Task: estimate the HSE06 on r²SCAN geometries result for an O atom (bonded to 4 In; 3.32 Å from the defect) at interstitial H (charge +1; as a hydroxyl; nearest metals Ga at 2.5 Å, Ga at 2.6 Å, In at 2.6 Å, In at 2.7 Å and In at 2.7 Å) in InGaZnO4 (amorphous, quench rate = 3 K/ps) (remark: such values missed their lab check; a learned potential made the glass).
Answer: quadrupole coupling C_Q of ¹⁷O 1.99 MHz

Q: What does DD-PBE0 on r²SCAN geometries give for an interstitial Cs in organosilicate glass (SiCOH) with CH2 making up a quarter of the inter-silicon bridges (charge +1, mean over cells) (remark: not checked against measurements; the glass is a bond-switching model; a lower path may be missing)?
A: The barrier to migrate 10 Å from its lowest site is 1.49 eV.

Task: estimate the LAK on r²SCAN geometries result for an O atom (bonded to 2 In, 1 Ga and 1 Zn at 1.87 to 2.50 Å) in amorphous In-Ga-Zn oxide (In:Ga:Zn = 1:3:6) (defect-free, quenched sample 4) (remark: such values missed their lab check; a learned potential made the glass).
Answer: quadrupole coupling C_Q of ¹⁷O -3.43 MHz

Task: estimate the transition-state theory with Eckart tunneling on PBE0-D3(BJ)//ωB97X-D3(BJ) result for the gas-phase oxidative addition WCp2 + H2O → WHCp2(OH) (remark: the same calculation in ωB97M-V missed its lab check on rates; needs a change of spin, so may be far slower; may be far slower at low pressure; strong spin-orbit coupling is left out).
Answer: log10 of the rate constant in cm³ molecule⁻¹ s⁻¹ (100 °C, singlet path, high-pressure limit) -17.5, log10 of the rate constant in cm³ molecule⁻¹ s⁻¹ (200 °C, singlet path, high-pressure limit) -16.8, log10 of the rate constant in cm³ molecule⁻¹ s⁻¹ (300 °C, singlet path, high-pressure limit) -16.3 and log10 of the rate constant in cm³ molecule⁻¹ s⁻¹ (400 °C, singlet path, high-pressure limit) -15.9